First-principles data

With r2SCAN on HSE06 geometries, we obtain for the Sr_Hf-Si_Hf complex in baddeleyite-type hafnium oxide (charge -1, spin 1/2, about C1 symmetry, nucleus: O with 1 Si at 1.73 Å, 1 Hf at 2.26 Å and 1 Sr at 2.61 Å, 2.08 Å from the atom with the most spin) (remark: this charge is never the stable one) a quadrupole coupling eQVzz/h of ¹⁷O of 7.18 MHz and a net spin on the atom (in its Voronoi cell) of 0.447 electrons.